Computed values

Formula  Space group  Case  measured  Theory  Remark  Result
V1 W3  Cmmm  biaxially strained by +2.4% in the (010) plane, cell otherwise fixed  -  PET-OMAD-S (machine-learned potential)  -  E_strained − E_unstrained 30.10 meV atom⁻¹; average of the two in-plane principal stresses (tension taken as positive) 12.65 GPa
Hf1 S8 Zr3  I4̄2m  at 1 gigapascals  -  HSE06@PBE  -  calculated energy band gap 2.0 eV
Hf3 O8 Sn1  I4̄2m  -  -  DFT-PBEsol  -  minimum optical phonon frequency ω_min at the Γ point (imaginary modes negative) 52.06 1/cm; mean high-frequency relative permittivity 5.097; polarization-averaged long-wavelength refractive index 2.258; refractive index difference n_e − n_o -0.097
In1 Te3 V1  P3m1  biaxially strained by -2% in the (0001) plane  -  PBE+D3(BJ)  -  magnetization M 0.4 μB/atom
Cd1 O6 Zn5  Cm  -2% uniaxial deformation along [100]  -  PET-OMAD-S (machine-learned potential)  -  atomic volume 12 Å3/atom
alpha-MoSi₂  -  at 12 gigapascals  -  DFT-PBEsol  -  D(E) averaged from about 0.2 eV below to about 0.2 eV above E_F 0.086 states/eV per atom
Nb3 O8 W1  C2/m  -1.5% uniaxial deformation along [010]  -  DFT-PBE  doubtful: the average over energy may be far from the value at the Fermi level itself, and can even change the other way  D(E) averaged from about 0.4 eV below to about 0.4 eV above E_F 0.440 states/eV per atom
Ba1 Te3 Ti1  P6₃/mmc  biaxially strained by +2% in the (0001) plane, cell otherwise fixed  -  DFT-r2SCAN  -  D(E) averaged from about 0.2 eV below to about 0.2 eV above E_F 0.373 states/eV per atom; E_strained − E_unstrained 5.974 meV atom⁻¹; average of the two in-plane principal stresses (tension taken as positive) 1.451 GPa
Au3 Cu3 Sn2  P6̄m2  biaxially strained by +2% in the (0001) plane, cell otherwise fixed  -  PET-OMat-S (machine-learned potential)  -  E_strained − E_unstrained 6.842 meV atom⁻¹; average of the two in-plane principal stresses (tension taken as positive) 2.965 GPa
CdZn3O4  P3m1  +1.5% uniaxial strain along [0001]  -  DFT-PBEsol  -  average lateral strain -0.553 %
O3 Sc1 Y1  R3̄c  -  O3 Sc1 Y1 (perovskite, Pnma): density 4.931 g/cm³ (from unit-cell volume)  DFT-PBE  -  ρ_calc 4.736 g/cm^3; mean NN distance 2.117 Å; unit-cell parameter a 5.670 Å; c lattice constant 13.74 Å; average distance from the Sc site to its 6 nearest neighbors 2.100 Å
Cu3Au-type NaPb₃  -  -  -  DFT-r2SCAN  doubtful  mean carrier speed at the Fermi energy 6.339 10⁵ m/s